DFT results

Formula	System	Theory	Remark	Result
reaction Ru(CH2CHCHCH2)(PhEt)* → Ru(CH2CHCHCH)(PhEt)* + H* on Ru(10-15) precovered with 5.9 CO per nm²	1.69 nm² cell, PhEt: ethylbenzene	r2SCAN+rVV10//rev-vdW-DF2	the same calculation in rev-vdW-DF2 missed its lab check on clean surfaces' barriers; an adsorbed state may be short-lived	forward activation barrier from the adsorbed reactant 0.59 eV
the reaction CH3CH2I* → C2H5* + I* on Ir(111) precovered with 1.9 (MeCp) per nm²	1.61 nm² cell	r2SCAN+rVV10//rev-vdW-DF2	the same calculation in rev-vdW-DF2 missed its lab check on clean surfaces' barriers; further bonds break past the saddle	forward activation barrier from the adsorbed reactant 0.40 eV; reverse barrier referenced to the products adsorbed separately 1.80 eV
the reaction Mo((CH3)3CN)2(N(CH3)2)2* → Mo((CH3)3CN)2(N(CH3)2)* + N(CH3)2* on Mo(321) precovered with 3.0 N(CH3)2 per nm²	1.67 nm² cell	RPBE//rev-vdW-DF2	the program warned about an electronic state; an adsorbed state may be short-lived; the reactant is unbound in this method, so this means little	forward activation barrier from the adsorbed reactant 6.21 eV
Cl loss from adsorbed RhCl(CO)2 to give Rh(CO)2* and Cl* on the Al/Rh termination of RhAl(110) after preadsorption of 3.0 CH3CH(CH2)CH3/nm²	simulation cell of 1.01 nm² in the surface plane	RPBE//rev-vdW-DF2	the top lies below the separated reactants or products	forward activation barrier from the adsorbed reactant -0.05 eV; transition-state energy relative to the gas-phase reactant -0.88 eV
the reaction AlH2(acac)* → AlH2* + acac* on Al-terminated Ni2Al3(10-11)	acac: acetylacetonate	RPBE//rev-vdW-DF2	a bond is so stretched that an adsorbate may be little more than its pieces; the saddle has no imaginary mode on a rigid slab; the barrier may be far too high, as the path may not begin at the reactant's lowest pose	forward activation barrier from the adsorbed reactant 0.95 eV
surface reaction Rh(CH2CHCH)(CO)2_ads → Rh(CO)2_ads + CH2CHCH_ads over Rh(100)	-	optB88-vdW//rev-vdW-DF2	the same calculation in rev-vdW-DF2 missed its lab check	forward activation barrier from the adsorbed reactant 0.20 eV
the reaction Si2Cl6* → SiCl2SiCl3* + Cl* on Si-terminated TaSi2(10-12) precovered with 11.8 Si per nm²	1.53 nm² cell	rev-vdW-DF2	this method missed its lab check on clean surfaces' barriers	forward activation barrier from the adsorbed reactant 0.64 eV; transition-state energy relative to the gas-phase reactant -0.04 eV; E_TS(covered) − E_TS(clean), both relative to the gas phase 0.17 eV
MoI4* → MoI3* + I* step on Si-terminated t-MoSi2(112) at a N(CH3)2 precoverage of 4.0 nm⁻²	simulation cell of 1.24 nm² in the surface plane	RPBE//rev-vdW-DF2	it may split as it lands; the saddle has no imaginary mode on a rigid slab; the layer rearranges into a higher form than its reference, and a lower one may exist; the reactant is unbound in this method, so this means little	forward activation barrier from the adsorbed reactant 1.60 eV